Simulation summary

| compound | symmetry | functional | remark | result | experimental value |
|---|---|---|---|---|---|
| SnCa3H2 | No. 63 | DFT-HSE06 | - | high-frequency relative permittivity 11.0; refractive index n 3.32; birefringence magnitude 0.257; electronic zero-frequency reflectivity R(0) 0.289; electronic polarizability αe 24.2 Å³ per formula unit | - |
| Al2BaTe4 | No. 97 | DFT-HSE06 | - | high-frequency relative permittivity 6.19; refractive index n 2.49; birefringence magnitude 0.239; electronic zero-frequency reflectivity R(0) 0.182; electronic polarizability αe 37.2 Å³ per formula unit | - |
| ZrIn2F6 | No. 12 | DFT-HSE06 | - | high-frequency relative permittivity 3.26; refractive index n 1.81; birefringence magnitude 0.255; electronic zero-frequency reflectivity R(0) 0.082; electronic polarizability αe 16.8 Å³ per formula unit | - |
| CrI2 (chromium(II) iodide) | No. 12 | DFT-HSE06 | - | high-frequency relative permittivity 4.58; refractive index n 2.14; birefringence magnitude 0.295; electronic zero-frequency reflectivity R(0) 0.132; electronic polarizability αe 13.2 Å³ per formula unit | - |
| ScAg3Y2S6 | No. 12 | DFT-HSE06 | - | high-frequency relative permittivity 6.11; refractive index n 2.47; birefringence magnitude 0.172; electronic zero-frequency reflectivity R(0) 0.180; electronic polarizability αe 39.8 Å³ per formula unit | - |
| AlCo4CuSe8 | No. 216 | DFT-r2SCAN | - | high-frequency relative permittivity 16.0; ε_ionic 0.59; refractive index n 4.00; birefringence magnitude 0.000; electronic zero-frequency reflectivity R(0) 0.360; electronic polarizability αe 50.8 Å³ per formula unit | - |
| Bi5LaO9 | No. 8 | DFT-HSE06 | - | high-frequency relative permittivity 5.31; refractive index n 2.30; birefringence magnitude 0.084; electronic zero-frequency reflectivity R(0) 0.156; electronic polarizability αe 36.0 Å³ per formula unit | - |
| Cu3NiO(PO4)2 | P21/c | DFT-HSE06 | - | high-frequency relative permittivity 3.52; refractive index n 1.88; birefringence magnitude 0.075; electronic zero-frequency reflectivity R(0) 0.093; electronic polarizability αe 17.3 Å³ per formula unit | - |
| NaBN2H6 (sodium hydrazinidoborane) | No. 14 | DFT-r2SCAN | - | high-frequency relative permittivity 2.44; ε_ionic 1.98; refractive index n 1.56; birefringence magnitude 0.029; electronic zero-frequency reflectivity R(0) 0.048; electronic polarizability αe 6.91 Å³ per formula unit | - |
| cotunnite-type calcium fluoride | - | DFT-r2SCAN | - | high-frequency relative permittivity 2.33; ε_ionic 8.29; refractive index n 1.53; birefringence magnitude 0.004; electronic zero-frequency reflectivity R(0) 0.043; electronic polarizability αe 2.70 Å³ per formula unit | CaF2 (Fm-3m): electronic permittivity = 2.04, refractive index = 1.42 (at 2000 nm, 298 K), size of the birefringence = 0.0025 (evaporated film, from columnar microstructure, optic axis normal to film) |
| Cu2PO4 | No. 2 | PBEsol+U | - | high-frequency relative permittivity 4.24; ε_ionic 7.88; refractive index n 2.06; birefringence magnitude 0.181; electronic zero-frequency reflectivity R(0) 0.120; electronic polarizability αe 10.1 Å³ per formula unit | - |
| TaHfLaO6 | No. 163 | DFT-r2SCAN | - | high-frequency relative permittivity 4.12; ε_ionic 20.5; refractive index n 2.03; birefringence magnitude 0.157; electronic zero-frequency reflectivity R(0) 0.115; electronic polarizability αe 15.7 Å³ per formula unit | - |
| MnPtTeO6 | P-31c | r2SCAN+U and HSE06 | - | high-frequency relative permittivity 4.73; ε_ionic 5.79; refractive index n 2.17; birefringence magnitude 0.361; electronic zero-frequency reflectivity R(0) 0.137; electronic polarizability αe 14.1 Å³ per formula unit | - |
| SnHgS | No. 156 | DFT-HSE06 | - | high-frequency relative permittivity 9.83; refractive index n 3.14; birefringence magnitude 0.073; electronic zero-frequency reflectivity R(0) 0.267; electronic polarizability αe 15.4 Å³ per formula unit | - |
| MoV2O8 | No. 12 | DFT-r2SCAN | has imaginary modes | high-frequency relative permittivity 7.84; refractive index n 2.80; birefringence magnitude 0.118; electronic zero-frequency reflectivity R(0) 0.224; electronic polarizability αe 22.8 Å³ per formula unit; highest LO frequency of the IR-active modes 1037 1/cm | - |
| TeSe2 | No. 5 | r2SCAN and r2SCAN+rVV10 | - | high-frequency relative permittivity 15.9; ε_ionic 3.97; refractive index n 3.98; birefringence magnitude 0.990; electronic zero-frequency reflectivity R(0) 0.358; electronic polarizability αe 17.2 Å³ per formula unit | - |
| Mg4(CN2)N2 | Pnma | DFT-HSE06 | - | high-frequency relative permittivity 4.19; refractive index n 2.05; birefringence magnitude 0.162; electronic zero-frequency reflectivity R(0) 0.118; electronic polarizability αe 12.3 Å³ per formula unit | - |
| Rb2B12H12 | Fm-3 | DFT-r2SCAN | - | high-frequency relative permittivity 2.49; ε_ionic 1.40; refractive index n 1.58; birefringence magnitude 0.000; electronic zero-frequency reflectivity R(0) 0.050; electronic polarizability αe 25.3 Å³ per formula unit | - |
| InSb4F13 | I-4 | DFT-r2SCAN | - | high-frequency relative permittivity 2.86; refractive index n 1.69; birefringence magnitude 0.031; electronic zero-frequency reflectivity R(0) 0.066; electronic polarizability αe 27.3 Å³ per formula unit; highest LO frequency of the IR-active modes 582 1/cm | - |
| MoWSe2S2 | No. 164 | DFT-HSE06 | - | high-frequency relative permittivity 11.4; refractive index n 3.38; birefringence magnitude 1.382; electronic zero-frequency reflectivity R(0) 0.295; electronic polarizability αe 21.5 Å³ per formula unit | - |
| Mg3Te2Se | No. 9 | DFT-HSE06 | - | high-frequency relative permittivity 4.78; refractive index n 2.19; birefringence magnitude 0.006; electronic zero-frequency reflectivity R(0) 0.139; electronic polarizability αe 24.5 Å³ per formula unit | - |
| SrIn2S4 (strontium indium sulfide) | No. 70 | r2SCAN and r2SCAN+rVV10 | - | high-frequency relative permittivity 5.16; ε_ionic 4.57; refractive index n 2.27; birefringence magnitude 0.268; electronic zero-frequency reflectivity R(0) 0.151; electronic polarizability αe 25.0 Å³ per formula unit | - |
| cubic perovskite barium zirconium sulfide | - | DFT-HSE06 | - | high-frequency relative permittivity 7.80; refractive index n 2.79; birefringence magnitude 0.000; electronic zero-frequency reflectivity R(0) 0.223; electronic polarizability αe 20.9 Å³ per formula unit | - |
| HfGe2F8 | No. 12 | r2SCAN and r2SCAN+rVV10 | - | high-frequency relative permittivity 2.67; ε_ionic 56.6; refractive index n 1.64; birefringence magnitude 0.086; electronic zero-frequency reflectivity R(0) 0.058; electronic polarizability αe 14.1 Å³ per formula unit | - |
| NH4GdP4O12 | No. 15 | r2SCAN and HSE06 | - | high-frequency relative permittivity 2.58; ε_ionic 3.97; refractive index n 1.61; birefringence magnitude 0.006; electronic zero-frequency reflectivity R(0) 0.054; electronic polarizability αe 19.9 Å³ per formula unit | - |
| InSeO3F | No. 11 | DFT-r2SCAN | - | high-frequency relative permittivity 3.09; ε_ionic 4.76; refractive index n 1.76; birefringence magnitude 0.242; electronic zero-frequency reflectivity R(0) 0.075; electronic polarizability αe 8.84 Å³ per formula unit | - |
| AlPSe3S | No. 1 | r2SCAN and r2SCAN+rVV10 | - | high-frequency relative permittivity 5.80; ε_ionic 2.25; refractive index n 2.41; birefringence magnitude 0.077; electronic zero-frequency reflectivity R(0) 0.171; electronic polarizability αe 22.0 Å³ per formula unit | - |
| ZrI4 (zirconium tetraiodide) | No. 15 | r2SCAN and r2SCAN+rVV10 | - | high-frequency relative permittivity 5.02; ε_ionic 2.48; refractive index n 2.24; birefringence magnitude 0.135; electronic zero-frequency reflectivity R(0) 0.147; electronic polarizability αe 27.8 Å³ per formula unit | - |
| AlLa2N3 | No. 15 | DFT-HSE06 | - | high-frequency relative permittivity 6.75; refractive index n 2.60; birefringence magnitude 0.091; electronic zero-frequency reflectivity R(0) 0.197; electronic polarizability αe 14.4 Å³ per formula unit | - |
| Eu4OBr6 | P63mc | DFT-HSE06 | - | high-frequency relative permittivity 3.75; refractive index n 1.94; birefringence magnitude 0.019; electronic zero-frequency reflectivity R(0) 0.102; electronic polarizability αe 34.8 Å³ per formula unit | - |
| Na4Li5B3O9 | No. 15 | DFT-HSE06 | - | high-frequency relative permittivity 2.37; refractive index n 1.54; birefringence magnitude 0.024; electronic zero-frequency reflectivity R(0) 0.045; electronic polarizability αe 15.7 Å³ per formula unit | - |
| PdAs2F12 | No. 2 | r2SCAN and r2SCAN+rVV10 | - | high-frequency relative permittivity 2.43; ε_ionic 1.75; refractive index n 1.56; birefringence magnitude 0.136; electronic zero-frequency reflectivity R(0) 0.048; electronic polarizability αe 14.7 Å³ per formula unit | - |